{"compound": "NaTlS", "space_group": "No. 156", "method": "HLE17", "computed minimum vertical band gap [eV]": 2.366}
{"compound": "Al5P4As", "space_group": "No. 82", "method": "r²SCAN", "remark": "without LO-TO splitting", "top zone-centre optical mode [cm^-1]": 437}
{"compound": "Zr3N2", "space_group": "No. 166", "system": "pressurized to 3 GPa", "method": "r²SCAN+SOC", "remark": "doubtful: the average over energy may be far from the value at the Fermi level itself, and can even change the other way", "DOS within ~0.2 eV of E_F [states/eV per atom]": 0.424}
{"compound": "GaB2P3", "space_group": "No. 156", "system": "-1.6% equibiaxial strain in (0001)", "method": "WC", "atomic volume [Å3/atom]": 14.0}
{"compound": "Pt2Rh3Au4", "space_group": "Fmm2", "method": "HSE06", "computed band gap [eV]": 0.00}
{"compound": "TaN", "space_group": "P-62m", "system": "+0.8% biaxial strain in the (0001) plane", "method": "r²SCAN", "(0001) out-of-plane strain [%]": -0.355}
{"compound": "Li4OCl2", "space_group": "No. 139", "method": "GGA-PBEsol", "formation enthalpy [eV atom⁻¹]": -1.88}
{"compound": "GaAl2Sb3", "space_group": "No. 119", "system": "pressurized to 1 GPa", "method": "MS0", "atomic volume [Å3/atom]": 29.0}
{"compound": "Cd2SO", "space_group": "No. 8", "method": "LDA", "mixing energy relative to CdS and CdO in the P63mc structure [meV atom⁻¹]": 53.52}
{"compound": "Ti2ZnN", "space_group": "P63/mmc", "system": "-1% biaxial strain in the (0001) plane", "method": "r²SCAN", "atomic volume [Å3/atom]": 12.8}
{"compound": "Zr6WPt", "space_group": "I4/mmm", "system": "at 1.5 GPa", "method": "EAM (force field)", "remark": "doubtful: it relaxed to a cell whose proportions differ from the given one's by over 8%", "atomic volume [Å3/atom]": 20.9}
{"compound": "NaCuC2", "space_group": "No. 123", "system": "+1% equibiaxial strain in (110)", "method": "r²SCAN", "strain energy per atom [meV atom⁻¹]": 2.558, "average of the two in-plane principal stresses (tension taken as positive) [GPa]": 2.344}
{"compound": "Y3Ru2In", "space_group": "No. 123", "method": "GGA-PBEsol", "DOS within ~0.2 eV of E_F [states/eV per atom]": 0.510, "isotropically averaged Drude plasma energy [eV]": 5.117, "in-plane Drude plasma frequency [eV]": 5.242, "Drude plasma frequency for light polarized along c [eV]": 4.856, "directionally averaged resistivity–mean free path product [10⁻¹⁶ Ω m²]": 12.07, "ρ_0λ within the basal plane [10⁻¹⁶ Ω m²]": 11.59}
{"compound": "LaNiAs", "space_group": "No. 109", "method": "MS-PBEl", "atomic volume [Å3/atom]": 20.3}
{"compound": "Pb2HgSn3S6", "space_group": "No. 12", "method": "HSE06", "computed band gap [eV]": 0.82}
{"compound": "TiRu3", "space_group": "Pm-3m", "system": "on the lattice of TiCo3", "method": "WC", "DOS within ~0.2 eV of E_F [states/eV per atom]": 0.786, "Fermi-surface average of v_F [10⁵ m/s]": 6.060}
{"compound": "Sr2PdAlGa2", "space_group": "No. 187", "method": "PBEsol+DMFT", "long-time d-shell moment in the paramagnet (maximum over sites) [μB]": 0.008, "largest instantaneous d-electron local moment [μB]": 0.608, "QP mass enhancement": 1.002}
{"compound": "MnCo2Ge", "space_group": "Fm-3m", "method": "GGA-PBEsol", "atomic volume [Å3/atom]": 11.3}
{"compound": "MgAu2ZnSn", "space_group": "No. 156", "method": "GGA-PBEsol", "remark": "without LO-TO splitting", "top zone-centre optical mode [cm^-1]": 253}
{"compound": "LaCuO2", "space_group": "No. 194", "method": "PET-MAD-S 1.6 (machine-learned potential)", "compression modulus [GPa]": 104, "experiment": "LaCuO2 (delafossite, R-3m): bulk modulus = 154 GPa (powder, 298 K, 3rd-order Birch-Murnaghan fit, high-pressure XRD)"}
{"compound": "Zr2InAl", "space_group": "No. 119", "method": "MACE-MPA-0 (machine-learned potential)", "remark": "without LO-TO splitting", "top zone-centre optical mode [cm^-1]": 177}
{"compound": "Sc3In2YN6", "space_group": "No. 164", "method": "GGA-PBEsol", "electron band mass [m_e]": 0.48}
{"compound": "Rh3Ni2", "space_group": "No. 12", "method": "r²SCAN", "remark": "without LO-TO splitting", "top zone-centre optical mode [cm^-1]": 246}
{"compound": "CsNaHgS2", "space_group": "No. 119", "method": "GGA-PBEsol", "elastic stiffness coefficient c13 [GPa]": 13.28, "elastic stiffness coefficient c33 [GPa]": 33.17, "elastic stiffness coefficient c44 [GPa]": 8.68, "Hill-averaged Poisson ratio": 0.272, "longitudinal sound speed in the polycrystalline material [km/s]": 2.818, "transverse sound velocity v_t of the polycrystalline aggregate [km/s]": 1.576}
{"compound": "ZrV4W", "space_group": "F-43m", "system": "at 9 GPa", "method": "GGA-PBEsol", "lowest ω_opt(Γ) (< 0 if imaginary) [cm^-1]": 161.6}
{"compound": "Y3Sc2InN6", "space_group": "No. 12", "method": "r²SCAN+SOC", "remark": "doubtful: it includes the strain energy of another functional's geometry", "formation enthalpy [eV atom⁻¹]": -1.64}
{"compound": "Pb2Cd2S3Te", "space_group": "Cm", "system": "+1.6% uniaxial strain along [010], other dimensions held", "method": "GGA-PBEsol", "remark": "doubtful: this method may have relaxed the cell to another structure than the given one; without LO-TO splitting", "top zone-centre optical mode [cm^-1]": 224}
{"compound": "Rb2MnBr4", "space_group": "No. 139", "method": "MACE-MPA-0 (machine-learned potential)", "remark": "not the ground state; without LO-TO splitting", "top zone-centre optical mode [cm^-1]": 129}
{"compound": "CsK2LaI6", "space_group": "R3", "method": "SevenNet-0 (machine-learned potential)", "formation enthalpy [eV atom⁻¹]": -1.68}
{"compound": "LaPd4In2", "space_group": "I4/mmm", "method": "PET-MAD-S 1.6 (machine-learned potential)", "lowest ω_opt(Γ) (< 0 if imaginary) [cm^-1]": 60.65}
{"compound": "Ca3BSbO3", "space_group": "No. 194", "method": "LDA", "remark": "doubtful: it includes the strain energy of another functional's geometry", "formation enthalpy [eV atom⁻¹]": -2.64}
{"compound": "BaMgPd2Zn2", "space_group": "P-3m1", "method": "r²SCAN+SOC", "atomic volume [Å3/atom]": 21.5}